First-principles data

| Formula | Space group | System | Functional | Result |
|---|---|---|---|---|
| GdRuO₄ | P1̄ | - | DFT-r2SCAN | compression modulus 165 GPa |
| HfCrSn2 | P4/nmm | no spin | DFT-r2SCAN | mass per unit volume 9.94 g cm⁻³; crystal binding energy relative to isolated atoms 3.97 eV per atom; N(EF) 0.852 per eV per atom |
| LuMgTiH₇ | P3m1 | - | r2SCAN+rVV10 | mass per unit volume 5.29 g cm⁻³; decomposition energy (negative if stable) 72 meV/atom; crystal binding energy relative to isolated atoms 3.23 eV per atom; N(EF) 0.13 per eV per atom |
| Co2HfSnO6 | P21/c | - | r2SCAN+U+rVV10 | highest magnetic moment on any atom 2.60 μB; magnetization 0.00 T; lowest energy among non-FM spin configurations, referenced to FM -4 meV per magnetic atom |
| Sn₂O | P2₁/c | - | r2SCAN+rVV10 | mass per unit volume 6.64 g cm⁻³; decomposition energy (negative if stable) 76 meV/atom; crystal binding energy relative to isolated atoms 4.16 eV per atom; N(EF) 0.23 per eV per atom |
| Hg₂CdTe₂S | Cmc2₁ | - | DFT-HSE06 | calculated Eg 0.7 eV |
| CrRuSbO₇ | C2 | - | r2SCAN+U+rVV10 | volume 11 Å3/atom |
| Zn₃HfPN₅ | Cm | - | r2SCAN+rVV10 | formation energy per atom -0.8 eV per atom |
| NbCrP₃ | Pmc2₁ | - | r2SCAN+rVV10 | volume 15 Å3/atom |
| ScW | R3̄m | - | DFT-r2SCAN | volume 19 Å3/atom |
| Sr₃Tm₂Si₅ | Cmcm | - | DFT-r2SCAN | formation energy per atom -0.6 eV per atom |
| NaIn₃ | Pm3̄m | (221) slab | DFT-r2SCAN | work function 3.5 eV |